In the lab, ZnS (F-43m) shows a formation enthalpy of -203 kJ/mol, or -1.05 eV/atom (zinc blende, 298 K).
Q: What does LDA give for sphalerite (zinc sulfide)?
A: The formation enthalpy is -0.95 eV per atom.

Task: estimate the r2SCAN+D3(BJ) result for Cd5ZnS2Se4 in No. 156 (remark: doubtful: it includes the strain energy of another functional's geometry).
Answer: formation enthalpy -0.76 eV per atom

Q: What does PET-OMAD-S (machine-learned potential) give for RbSnI3 in Pm-3m?
A: The formation enthalpy is -1.01 eV per atom.

Q: What does rSCAN give for Sr2ZrTiO6 in P4/mmm (remark: doubtful: it includes the strain energy of another functional's geometry)?
A: The formation enthalpy is -3.52 eV per atom.

Task: estimate the PET-OMAD-S (machine-learned potential) result for Cd3SnTe4 in No. 74.
Answer: formation enthalpy -0.28 eV per atom

Task: estimate the LDA result for PbTi2HfS6 in No. 123 (remark: doubtful: it includes the strain energy of another functional's geometry).
Answer: formation enthalpy -0.91 eV per atom

Task: estimate the PBE result for Y2AlN3 in No. 12.
Answer: formation enthalpy -1.24 eV per atom

Q: What does rev-vdW-DF2 give for Pb3Si2C3 in No. 156 (remark: doubtful: it includes the strain energy of another functional's geometry)?
A: The formation enthalpy is 0.87 eV per atom.

Q: What does PBEsol+D3 give for AlB2N3 in No. 187 (remark: doubtful: it includes the strain energy of another functional's geometry)?
A: The formation enthalpy is -0.54 eV per atom.

Q: What does PBE give for Pb2TiSnO6 in I4mm (remark: doubtful: it includes the strain energy of another functional's geometry)?
A: The formation enthalpy is -1.92 eV per atom.

Q: What does PBEsol give for BaPbO2 in Pma2?
A: The formation enthalpy is -1.93 eV per atom.

Q: What does PBEsol give for CrTiWN3 in No. 156 (remark: doubtful)?
A: The formation enthalpy is -0.81 eV per atom.

Q: What does r2SCAN give for HfZr2CN2 in No. 107 (remark: doubtful: it includes the strain energy of another functional's geometry)?
A: The formation enthalpy is -1.69 eV per atom.

Q: What does r2SCAN give for Al2SeS in No. 156 (remark: doubtful: it includes the strain energy of another functional's geometry)?
A: The formation enthalpy is -0.92 eV per atom.

Q: What does MS2 give for SnSi4C5 in No. 44 (remark: doubtful: it includes the strain energy of another functional's geometry)?
A: The formation enthalpy is -0.01 eV per atom.

Task: estimate the LDA result for BaAl2TiO6 in P4/mmm (remark: doubtful: it includes the strain energy of another functional's geometry).
Answer: formation enthalpy -2.92 eV per atom

Q: What does PBE give for Hf3N4 in I-43d (remark: doubtful: it includes the strain energy of another functional's geometry)?
A: The formation enthalpy is -1.46 eV per atom.

Task: estimate the r2SCAN result for Co3Fe in No. 164 (remark: doubtful: it includes the strain energy of another functional's geometry).
Answer: formation enthalpy 0.03 eV per atom

Task: estimate the SCAN result for In4AlAsSb4 in No. 166 (remark: doubtful: it includes the strain energy of another functional's geometry).
Answer: formation enthalpy -0.03 eV per atom

Task: estimate the PBE result for SnCdO2 in P21/m (remark: doubtful: it includes the strain energy of another functional's geometry).
Answer: formation enthalpy -1.09 eV per atom

Q: What does SevenNet-0 (machine-learned potential) give for Rb3CuO2 in No. 167?
A: The formation enthalpy is -1.01 eV per atom.

Experiment gives NbGe2 (P6222) a formation enthalpy of -20.8 kcal/mol (298 K).
Task: estimate the PBEsol result for niobium digermanide (NbGe2) in No. 139 (MoSi2-type before relaxation) (remark: doubtful: it includes the strain energy of another functional's geometry).
Answer: formation enthalpy -0.36 eV per atom

Task: estimate the LDA result for sodium metathioborate (NaBS2) in No. 26.
Answer: formation enthalpy -0.73 eV per atom

Task: estimate the SevenNet-l3i5 (machine-learned potential) result for LaBiSc2O6 in No. 123.
Answer: formation enthalpy -2.69 eV per atom

Q: What does PET-MAD-S 1.6 (machine-learned potential) give for Sr6SiN2S in No. 123?
A: The formation enthalpy is -0.95 eV per atom.

Q: What does MACE-MPA-0 (machine-learned potential) give for Zn3PSb in No. 25?
A: The formation enthalpy is -0.02 eV per atom.

Task: estimate the PET-MAD-S 1.6 (machine-learned potential) result for HfNb5N6 in No. 187.
Answer: formation enthalpy -1.44 eV per atom

Q: What does PET-OMAD-S (machine-learned potential) give for Hf3Nb2Al3 in P63/mcm?
A: The formation enthalpy is -0.32 eV per atom.

Q: What does PET-OMat-S (machine-learned potential) give for TaNbN2 in No. 8?
A: The formation enthalpy is -1.17 eV per atom.

Q: What does r2SCAN give for LuInGa2O6 in No. 8 (remark: doubtful: it includes the strain energy of another functional's geometry)?
A: The formation enthalpy is -2.33 eV per atom.

Q: What does PET-OMat-S (machine-learned potential) give for ScIn3Ga2N6 in Cm?
A: The formation enthalpy is -0.39 eV per atom.

Q: What does MACE-MPA-0+D3(BJ) (machine-learned potential) give for Lu3NbO7 in Cmmm?
A: The formation enthalpy is -3.51 eV per atom.